Computed values

According to a mean-field microkinetic model on rev-vdW-DF2 (worse than guessing on published processes), thermal ALD TiSi2 (substrate: C49-TiSi2(021) with a < c < b, termination: Si, pulse order: TiBr4, Si3H8) (doses: 10 Pa for 2 s then 100 Pa for 10 s, with 5 s purges) (remark: this model missed its lab check; some by-products' volatility is assumed; no growth of TiSi2; that may be false, as this functional puts deposition too far uphill; not yet steady) has a net growth per cycle (GPC) of Si at 100 °C of 0.0052 atoms/nm² and a net growth per cycle (GPC) of Ti at 100 °C of 0.00 atoms/nm². According to HSE06 ΔSCF on r2SCAN+rVV10 geometries, a C atom (bonded to 3 H and Al) of intact adsorbed AlMeCl2 on clean Si(100)-p(2×2) with buckled dimers (surface coverage 0.85 nm⁻²) (remark: not checked against measurements; at best metastable, as a reacted form is lower) has a core-level C 1s binding-energy shift (relative to C bonded to 3 H and Al in gaseous AlMeCl2) of -1.33 eV. According to HSE06-D3(BJ)//r2SCAN+rVV10, the reaction O-H* + O-Zr(NEtMe)3* → (O)2Zr(NEtMe)2* + HNEtMe (later ligand exchange; following O-H* + Zr(NEtMe)4 → O-Zr(NEtMe)3* + HNEtMe; the grafted Zr is bonded to one O of the surface) on amorphous SiO2 surface with an OH density of 4.1 nm⁻² (cell cross-section 1.45 nm² parallel to the surface) (remark: not checked against measurements; may be largely strain; one patch of a glass that a learned potential made) has a reaction energy including product desorption of -0.06 eV, a pre-desorption reaction energy (to adsorbed products) of -0.67 eV and an energy of desorption of the gaseous product of 0.61 eV. At the scalar-relativistic PBE0 level, the Cu–Cu pair (neutral atoms, isolated) (lowest-energy state found, with respect to the isolated atoms) (remark: not checked against measurements) shows an interaction energy at a separation of 1.2 Å of 33.14 eV, an interaction energy at a separation of 1.3 Å of 19.94 eV, an interaction energy at a separation of 1.4 Å of 11.56 eV, an interaction energy at a separation of 1.5 Å of 6.307 eV, an interaction energy at a separation of 1.6 Å of 2.999 eV and an interaction energy at a separation of 1.8 Å of -0.367 eV. According to HSE, polar orthorhombic (Pca21) HfO2 with Te on 6.25% of the cation sites (stress-free, one quasi-random Hf30Te2O64 cell, single domain, axis 1 the long one and 3 along the polarization as counted from fluorite) (remark: not checked against measurements) has a 33 component of the piezoelectric stress tensor e of -0.95 C m⁻², a 31 component of the piezoelectric stress tensor e of -1.84 C m⁻², a 32 component of the piezoelectric stress tensor e of -1.20 C m⁻², a 15 component of the piezoelectric stress tensor e of -0.32 C m⁻² and a 24 component of the piezoelectric stress tensor e of 0.53 C m⁻². According to PBEsol on r2SCAN+rVV10 geometries, the 12-cation-layer α-Al2O3(10-10) slab (corundum, R-3c) in vacuum (Miller indices referred to a 4.8 × 4.8 × 13.0 Å cell, clean surface) (remark: not checked against measurements) has a surface energy (mean of both faces) of 2.3 J/m², an energy relative to the bulk α (corundum, R-3c) phase of 367.5 meV per cation and an abs(E_vac(top face) − E_vac(bottom face)) of 0.00 eV. At the r2SCAN molecular dynamics level, the recoil ejection of OH from the surface of hydroxylated monoclinic HfO2(-111), with 2.3 terminal OH and 2.3 bridging OH per nm² (6.542 eV center-of-mass recoil of OH along the outward normal, with its O atom 0.57 Å below the highest atom and 1 O-Hf bond to the substrate, cell area 1.31 nm², T = 0 K, one trajectory) shows a mag. moment on the OH (atomic spheres, 6.45 fs) of 0.00 μB, a mag. moment on the OH (atomic spheres, 13.8 fs) of 0.00 μB, a mag. moment on the OH (atomic spheres, 22.34 fs) of 0.00 μB, a mag. moment on the OH (atomic spheres, 31.34 fs) of 0.00 μB, a mag. moment on the OH (atomic spheres, 41.84 fs) of 0.00 μB and a mag. moment on the OH (atomic spheres, 53.84 fs) of 0.35 μB. At the optB88-vdW//rev-vdW-DF2 level, Si3H8 adsorbed on Si-terminated TaSi2(10-12) precovered with 6.5 I per nm² (1.53 nm² cell) (remark: the same calculation in rev-vdW-DF2 missed its lab check on clean surfaces; the surface itself rearranges; an adsorbed state may be short-lived; it may split as it lands; the search may have missed a lower arrangement of the layer) shows a binding energy to the surface (negative if bound) of -0.57 eV. At the ωB97M-V without VV10//ωB97X-D3(BJ) level, gaseous Ni(CO)3(py) (name: tricarbonyl(pyridine)nickel) (remark: not checked against measurements) shows a mean static electronic polarisability of 20.6 Å^3. At the RPBE//rev-vdW-DF2 level, hydrogen adatom layer on the NiAl(110) surface exposing both aluminum and nickel (0.94 nm² of surface per periodic cell) (remark: not checked against measurements) shows an adsorbate formation energy averaged over the layer, 1.1 nm⁻², with the chemical potential set by H2(g) of -0.18 eV, an adsorbate formation energy averaged over the layer, 4.3 nm⁻², with the chemical potential set by H2(g) of -0.18 eV, an adsorbate formation energy averaged over the layer, 6.4 nm⁻², with the chemical potential set by H2(g) of -0.14 eV, an adsorbate formation energy averaged over the layer, 8.5 nm⁻², with the chemical potential set by H2(g) of -0.12 eV, an adsorbate formation energy averaged over the layer, 10.7 nm⁻², with the chemical potential set by H2(g) of -0.08 eV and an adsorbate formation energy averaged over the layer, 12.8 nm⁻², with the chemical potential set by H2(g) of -0.05 eV. According to RPBE on r2SCAN+rVV10 geometries, one Cu atom on free-standing graphene with a single C vacancy, at 2% biaxial tension (remark: the same calculation in r2SCAN+rVV10 missed its lab check) has a −ΔE_ads at the most stable site, relative to the free atom of 3.43 eV, a ΔE_TS for atom permeation, referenced to the gas-phase atom of -2.21 eV, a most favorable site energy, adatom on the perfect sheet as reference of -3.48 eV and an energy of the penetration transition state referenced to the adatom on the pristine sheet of -2.26 eV. According to rev-vdW-DF2, Hf7P4 in C2/m, #12 has an atomic volume of 18 Å3/atom. At the HISS level, low-density amorphous InGaZnO4 (mass density 5.53 g/cm³) containing an H_i defect (independent structural model 3 with 168 atoms) (remark: a learned potential made the glass; the activation energy is too high, to judge by measurements; the highest saddle's energy is only estimated) shows a migration energy for long-range transport measured from the global-minimum site, charge state +1 of 1.58 eV. At the rev-vdW-DF2 level, pyridine adsorbed on bare TiN(100) (molecular adsorbate, areal density 0.86 nm⁻²) (remark: the same calculation in r2SCAN+rVV10 missed its lab check) shows a ΔE_ads (negative means binding) of -0.93 eV. According to GGA-PBEsol, randomly placed Ru atoms on Al sites in Ru2Al3 in I4/mmm (12.0 per 100 lattice sites, or 20% of the Al sites) (remark: a cell changed shape, which a film might not allow) has a volumetric mass density of 8.06 g/cc and a volume change relative to the perfect crystal with the same number of lattice sites (uncertainty at least 0.5 percentage points) of 0.2 %. At the r²SCAN level, a Ga atom (bonded to 4 O; 3.18 Å from the defect) at an O vacancy (charge 0; the missing O was bonded to 3 Ga; nearest metals Ga at 1.5 Å, Ga at 1.8 Å, Ga at 2.1 Å, Ga at 3.2 Å and Ga at 3.5 Å) in amorphous In-Ga oxide (In:Ga = 1:5) (remark: such values missed their lab check; a learned potential made the glass) shows a ⁷¹Ga quadrupolar coupling constant C_Q of -20.2 MHz and an EFG tensor asymmetry of 0.18.